First-principles data

ordered Sn₀.₅Ge₀.₅O₂ (Cmmm); PBEsol+D3(BJ) (remark: without LO-TO splitting); highest zone-center phonon: 781 cm-1
Li-Pd-Ga compound LiPdGa₂ (Fm3̄m), +1.6% biaxial strain in the (001) plane; AM05 (remark: without LO-TO splitting); highest zone-center phonon: 389 cm-1